Calculated properties

Q: What does LAK give for D011 Al3Ni (remark: not checked against measurements)?
A: The (ρ₀λ)_a, constant mean free path is 18.4 ×10⁻¹⁶ Ω m², the ρλ along the b axis at constant λ is 12.7 ×10⁻¹⁶ Ω m², the resistivity–mean free path product for transport along c, constant-λ approximation is 16.3 ×10⁻¹⁶ Ω m² and the (ρ₀λ)_avg, average over transport directions, constant mean free path is 15.4 ×10⁻¹⁶ Ω m².

Q: What does HSE06 give for Ag2 Al1 Li1 (space group Fm-3m, no. 225) (remark: not checked against measurements)?
A: The ρλ at constant λ is 8.73 ×10⁻¹⁶ Ω m².

Task: estimate the GGA-PBEsol result for Al1 Sn3 Zr5 (space group P6_3/mcm, no. 193) (after r2SCAN structural relaxation).
Answer: (ρ₀λ)_a, constant mean free path 39.6 ×10⁻¹⁶ Ω m², resistivity–mean free path product for transport along c, constant-λ approximation 11.5 ×10⁻¹⁶ Ω m² and resistivity times electron mean free path (same λ for all states, from the directional mean of the conductivity) 21.9 ×10⁻¹⁶ Ω m²

Task: estimate the HSE06 result for Cu1 Ni1 Sb2 (space group P-3m1, no. 164) (after r2SCAN structural relaxation).
Answer: (ρ₀λ)_a, constant mean free path 10.4 ×10⁻¹⁶ Ω m², resistivity–mean free path product for transport along c, constant-λ approximation 16.7 ×10⁻¹⁶ Ω m² and resistivity times electron mean free path (same λ for all states, from the directional mean of the conductivity) 11.9 ×10⁻¹⁶ Ω m²